Calculated properties

Crystal  Space group  Method  Volume [Å³ per atom]
N2H8PuCl6  Fm-3m  r2SCAN+rVV10  15.3
In9Au4Mg11  Cmmm  r2SCAN meta-GGA  21.3
NpFeMgO6  P-31c  r2SCAN+U  11.4
PuU3Tl4O12  C2/m  r2SCAN+U  16.3